r2SCAN+D3(BJ) gives Zr₃S₄Te₂ (space group C2/m) a mean radius of the first coordination shell around the zirconium site of 2.645 Å.
DFT-PBEsol predicts that Zr₈Co₄SnSb₃ (space group Cm) has a mean radius of the first coordination shell around the zirconium site of 2.630 Å.
DFT-PBEsol gives Zr₄CoRh₅Sn₄ (space group Pm) a mean radius of the first coordination shell around the zirconium site of 2.958 Å.